Computed values

According to LDA, CaPbPt₃O₈ (No. 160) (+1.5% axial strain in the [112̄0] direction) has a calculated smallest direct gap of 0.569 eV.

At the r2SCAN level, CsCl-type NiBe shows a heat of formation of -0.47 eV atom⁻¹.